{"compound": "amorphous InGaZnO4 of low density (5.24 g/cm³)", "system": "In atom (bonded to 4 O at 2.03 to 2.13 Å), defect-free, quenched sample 2", "method": "r²SCAN", "remark": "such values missed their lab check, which had only other elements; a learned potential made the glass", "¹¹⁵In quadrupolar coupling constant C_Q [MHz]": 221, "η (EFG)": 0.71}
{"compound": "reaction cyclo[CH(SiH2)CHCHCHCH]* → cyclo[CH(SiH)CHCHCHCH]* + H* on Si-terminated hexagonal MoSi2(10-11)", "method": "rev-vdW-DF2", "remark": "this method missed its lab check", "activation energy from the adsorbed reactant [eV]": 0.04}
{"compound": "α-cristobalite SiO2(101) with 4.9 single silanols per nm²", "system": "etch step (*O)3Si(CH3) + HF(g) → (*O)3SiF + CH4(g) (HF replacing CH3), 1.63 nm² cell", "method": "r2SCAN+rVV10", "length of the newly formed Si–F bond in the product [Å]": 1.57}
{"compound": "aluminum nitride (AlN)", "system": "C interstitial (C(i)), charge -2, atom: C with 1 N at 1.54 Å and 4 Al at 1.80 to 2.01 Å, part of the defect", "method": "r²SCAN", "net Bader charge on C in the ground state [e]": -1.94}
{"compound": "amorphous Ga2O3", "system": "O atom (bonded to 3 Ga at 1.82 to 1.95 Å), defect-free, quenched sample 3", "method": "r2SCAN with semicore states", "remark": "such values missed their lab check; a learned potential made the glass", "NQCC C_Q for ¹⁷O [MHz]": 3.38}
{"compound": "dissociative ionization of gaseous TeO(OH)2 into Te(OH)2 + O⁺ + 2 e⁻ by electron impact", "method": "PBE0-D3(BJ)//ωB97X-D3(BJ)", "remark": "not checked against measurements", "thermochemical threshold at 0 K [eV]": 17.88}
{"compound": "the aqueous cleavage of the Si-N bond of Si(NH2)3-N(SiH3)2 (a cluster model of silicon nitride) by H2PO4⁻", "system": "3 further explicit waters, etchant at 1 mol/L, associative path", "method": "r2SCAN-D4/SMD//B3LYP-D4", "remark": "this method missed its lab check; the change with temperature is unreliable; probably overstates the barrier, as another protonated group would leave first; ωB97M-V's Si-N barriers are far below those from measured etch rates", "log10 of the per-bond transition state theory rate in s⁻¹ at 80 °C in 1 M etchant": 5.2, "log10 of the per-bond transition state theory rate in s⁻¹ at 160 °C in 1 M etchant": 5.0}
{"compound": "bare, unpassivated NiSi(010) (space group No. 62, Pnma setting, b shortest)", "system": "surface Ni atom (bonded to 3 Si, and to O of the adsorbate; level with the adsorbate-free surface's top heavy atom; one of 2 alike) beside reacted O3 (split into O (on Si) and 2 × O (on Ni and Si)), surface coverage 0.89 nm⁻²", "method": "r2SCAN on r2SCAN+rVV10 geometries", "remark": "the thin slab distorts; the surface is metastable, as it has a lower form; other products may be lower", "net Bader charge of the nickel atom in the ground state [e]": -0.28, "atoms-in-molecules (AIM) charge on Ni with the core vacancy present and its charge counted [e]": 0.09, "range of initial-state Ni 2p3/2 core-level shifts among like atoms (max − min) [eV]": 0.06}
{"compound": "antipolar Pbca-ZrO2 with 6.25% of the host cations replaced by manganese and 3.12% of the oxygen sites left vacant to compensate", "system": "stress-free, Zr30Mn2O62 SQS supercell, one configuration", "method": "PBEsol", "remark": "not checked against measurements", "E − E_Pca2_1 [meV per formula unit]": -8.3}
{"compound": "zinc blende GeSi", "space_group": "F-43m", "system": "Fe interstitial (Fe(i))", "method": "HSE06", "remark": "a lower state may be missing; this method missed its lab check", "upper limit of the stable charge-state range [e]": 1, "lower limit of the stable charge states [e]": 0.00}
{"compound": "titanium aluminide (TiAl)", "space_group": "P4/mmm", "system": "suspended (001)-oriented film, 3.05 nm in thickness,, indices of the four-atom cell, 15 atomic layers, both faces Al-terminated, 300 K, current along [1-10]", "method": "RPBE on rescaled r2SCAN geometries", "remark": "not checked against measurements", "ballistic conductance per width G/W at -0.2 eV relative to the Fermi level [G₀/nm]": 30.4, "ballistic conductance per width G/W at -0.1 eV relative to the Fermi level [G₀/nm]": 30.4, "ballistic conductance per width G/W at +0.1 eV relative to the Fermi level [G₀/nm]": 25.0, "ballistic conductance per width G/W at +0.2 eV relative to the Fermi level [G₀/nm]": 23.1}
{"compound": "a free-standing (100) film of 6 cation layers cut from polar orthorhombic (Pca21) HfO2", "system": "polar axis c, with 2 NH3 taken up on each face per 25 Å² cell", "method": "r2SCAN+rVV10", "remark": "not checked against measurements; it may have no barrier to the lower form; only metastable", "average metal–NH2 bond length of surface μ_2-NH2 [Å]": 2.24, "avg. NH2 Bader charge (at the surface, bound to 2 cations) [e]": -0.60, "average M–NH3 bond length for surface NH3 coordinated to 1 cation [Å]": 2.48, "average Bader charge on surface NH3 species coordinated to 1 metal atom [e]": 0.04, "average surface M–O_2c bond length [Å]": 2.01, "average Bader charge on surface O atoms bonded to 2 cations [e]": -1.28}